With HSE06, we obtain for N on Si's site with added H near the interface of pseudomorphic Si0.75Ge0.25 on Si(001) (7.9 Å from interface 1 on the Si0.75Ge0.25 side) (remark: one site in one model; one charge is only metastable; the passivant doesn't stay bonded at the defect; this method missed its lab check) a transition level above valence band of Si0.75Ge0.25 (+1/0) of -0.33 eV and a transition level above valence band of Si0.75Ge0.25 (0/-1) of 1.22 eV.
Calculations on a Si vacancy near the SiO2/relaxed Si0.75Ge0.25(001) interface (1.2 Å into the Si0.75Ge0.25 from interface 1, at a site bonded to 1 Ge + 1 O + 2 Si) with r2SCAN (remark: one site in one model; one charge is only metastable; includes a wider rearrangement of the stack; the carrier is trapped on other atoms nearby; its rebonding leaves an atom further out short of a bond; the same calculation in HSE06 missed its lab check) yield a transition level above valence band of Si0.75Ge0.25 (+2/+1) of -1.57 eV and a transition level above valence band of Si0.75Ge0.25 (+1/0) of -0.20 eV.